With optB88-vdW//rev-vdW-DF2, we obtain for the reaction Ru(CH2CHCH2)(CH2CCH2)(cod)* → Ru(CH2CHCH2)(cod)* + CH2CCH2* on Ru(0001) (cod: 1,5-cyclooctadiene) (remark: this method puts whole depositions too far uphill; a bond is so stretched that an adsorbate may be little more than its pieces) a reaction energy at infinite separation of the adsorbed species of -0.46 eV. With rev-vdW-DF2//r²SCAN+rVV10, we obtain for the reaction BuSH → C4H9S* + H* (by C-H scission; BuSH = butanethiol) on clean (110) facet of Mo (1.12 nm² cell) (remark: not checked against measurements) a final-state energy with products adsorbed, relative to reactants at infinite separation of -2.12 eV.